Computed values

PET-MAD-S 1.6 (machine-learned potential) run on orthorhombic CdP2Sr2 (Cmc2_1) (remark: without LO-TO splitting) finished: highest phonon wavenumber at q = 0 (without LO–TO splitting) = 263 cm⁻¹
PBEsol run on orthorhombic HfMn3Ti2V6 (Immm), under biaxial strain of -3.6% in the (001) plane, other dimensions fixed (remark: without LO-TO splitting) finished: highest phonon wavenumber at q = 0 (without LO–TO splitting) = 341 cm⁻¹